First-principles data

[vdW-DF3-opt1] AgNiLaSi2 (1 0 0) (P4/nmm, No. 129), d_slab = 6.3 Å: work function Φ = 4.08 eV
[r²SCAN-L] Pb5SnSeTe5 (Pm, No. 6) (remark: doubtful: it includes the strain energy of another functional's geometry): formation enthalpy = -0.49 eV/atom
[PBEsol+DMFT] FeVTa2 (1 1 0) (P4/mmm, No. 123), d_slab = 4.3 Å: largest screened d-shell local moment in the paramagnetic phase = 0.504 μ_B, max. instantaneous d moment = 1.932 μ_B, quasiparticle mass enhancement = 1.262
[PET-OMat-S (machine-learned potential)] wurtzite cadmium(II) telluride (10-10), d_slab = 7.9 Å: γ_surf = 0.17 J m-2
[DFT-HSE06] SnZn5Li6 (Immm, No. 71): volume per atom = 15.7 Å3/atom
[vdW-DF2] GaAuTi4C2 (P-6m2, No. 187): DOS within ~0.2 eV of E_F = 0.678 states/eV per atom
[DFT-HSE06] Al3Pt2Ru2Ti (P4mm, No. 99), Au_Ru (next to 4 Al, 1 Pt, 5 Ru and 4 Ti), 1 out of 8: DOS within ~0.4 eV of E_F = 0.240 states/eV per atom
[MGGAC] hafnium(IV) sulfide (R-3m, No. 166): electron effective mass = 0.59 m₀
[DFT-HSE06] VBiZn2O6 (P-1, No. 2), Cd_Bi, 1 out of 4: cell parameter a = 5.701 Å, cell parameter along the b axis = 6.865 Å, c-axis length = 6.926 Å, doped-site bond distance d_avg, averaged over the 3 nearest neighbours = 2.298 Å, relative change in volume per atom = -1.198 %
[DFT-HSE06] Al3In5P7As (R3m, No. 160), Sb_P (site 6 of 7), 1 out of 28: energy of substitution = 0.89 eV
[DFT-r2SCAN] Mo3Hf2Ge4 (P2_1/c, No. 14): DOS within ~0.4 eV of E_F = 0.585 states/eV per atom
[DFT-r2SCAN] AuPt9Nb2 (P4/mmm, No. 123), V_Pt^0 (site 1 of 4), 24 atoms per supercell: mean outward relaxation of the nearest neighbours around the defect = -0.006 Å, maximum displacement of a host atom from its unrelaxed position = 0.036 Å
[DFT-r2SCAN] Zr4N5 (C2/m), neutral N vacancy (6-fold site), 27-atom cell: mean outward relaxation of the nearest neighbours around the defect = 0.106 Å, maximum displacement of a host atom from its unrelaxed position = 0.117 Å
[DFT-PBEsol] Ni3Sn (P63/mmc), Li substituting for Ni, 1 in 18: energy of substitution = -0.13 eV
[r²SCAN+SOC] In5Sc3 (Cmmm, No. 65), Al_In (site 3 of 3), 1 out of 20 (remark: doubtful: it includes the strain energy of another functional's geometry): energy of substitution = 0.22 eV
[PET-OMat-S (machine-learned potential)] Ni3CuCo6Ru6 (Fmm2, No. 42): polycrystalline transverse sound velocity = 3.082 km/s, elastic Debye temperature θ_D = 445.6 K
[r²SCAN+SOC] Zn3AuPd2 (P4/mmm, No. 123): DOS within ~0.4 eV of E_F = 0.284 states/eV per atom
[DFT-PBEsol] Pd3VTi4 (1 1 0) (P4/mmm, No. 123), d_slab = 10.2 Å: net spin moment = 0.21 μ_B/atom
[DFT-r2SCAN] Ag3Nb (Fm-3m, No. 225): calculated band gap = 0.00 eV
[MACE-MPA-0 (machine-learned potential)] GaMg3 (11-20) (P-6m2, No. 187), d_slab = 9.5 Å: γ_surf = 0.67 J m-2
[WC] PbLi2GeSe4 (1 0 0) (I-42m, No. 121), d_slab = 6.8 Å (remark: doubtful: it includes the strain energy of another functional's geometry): γ_surf = 0.39 J m-2
[BEEF-vdW] Ta5As2P3 (P-6m2, No. 187): DOS within ~0.4 eV of E_F = 0.186 states/eV per atom
[HSEsol] Ge5Si3 (Pm, No. 6), Mn_Si (site 2 of 3), 1 out of 24: calculated largest eigenvalue gap in the neighborhood of the Fermi level = 0.273 eV, largest atomic spin magnetic moment = 4.120 μ_B
[PBEsol0] InAl5P6 (C222), neutral In-on-P antisite (next to 4 Al), 24-atom cell (remark: doubtful: a missing or small moment may come from starting with too little spin, or none): calculated largest eigenvalue gap in the neighborhood of the Fermi level = 0.502 eV, calculated HOMO-LUMO energy gap ΔE_HL = 0.000 eV, net spin magnetisation per cell = 0.000 μ_B, largest atomic spin magnetic moment = 0.000 μ_B